Calculated properties

cubic Pd6GaO8 (space group Fm-3m, #225) was studied in DFT (r2SCAN), where its magnetic moment equals 0.00 μB/atom. orthorhombic YB2C2 (space group Pbam, #55) was studied in DFT (r2SCAN), where its magnetic moment equals 0.00 μB/atom. Within DFT (r2SCAN), cubic Ca24Sn3PoO32 (space group Pm-3m, #221) is found to have a magnetic moment of 0.00 μB/atom. Within r2SCAN+rVV10, alamosite (lead metasilicate) is found to have a magnetic moment of 0.00 μB/atom.